Calculated properties

When La5In4Al (space group P4/mmm) is calculated with r²SCAN, the computed E_gap is 0.0 eV. We ran HSE on Tl2SbBr5 (space group C2) and found that its computed E_gap is 2.0 eV. When Li6BeZrF12 (space group I41/amd) is calculated with HSE, the computed E_gap is 8.7 eV. We ran HSE on gallium(III) selenide (space group C2/m) and found that its computed E_gap is 2.0 eV. Experimentally, Ga2Se3 (phase not stated) has a band gap of 2.0 eV. When Fe9(PO4)8 (space group P-1) is calculated with HSE, the computed E_gap is 1.6 eV. We ran r²SCAN on TiWCrMn (space group F-43m) and found that its computed E_gap is 0.0 eV. When SnVSe2 (space group P-6m2) is calculated with r²SCAN, the computed E_gap is 0.0 eV. When VCrP4 (space group Cm) is calculated with r²SCAN, the computed E_gap is 0.0 eV.